1. amorphous SiO2 capped with amorphous HfO2, O atom (bonded to 3 Hf at 2.01 to 2.22 Å; 2.3 Å from the defect's centre; 2.3 Å into the amorphous HfO2 from the interface) at an O vacancy with added H (charge -1; 1.5 Å into the amorphous HfO2 from the interface) in a stack: r2SCAN ΔSCF on HSE06 geometries (remark: atoms' shifts narrowly missed their lab check; one small model of the interface) O 1s CLS vs. the same atom with the defect absent 0.25 eV
2. SiC (P63mc), wurtzite structure, in shear on (0001) along [2-1-10], other stresses relaxed: RPBE (remark: the same calculation in r2SCAN missed its lab check) ideal shear strength (ISS) taken as the first peak in true stress 31.2 GPa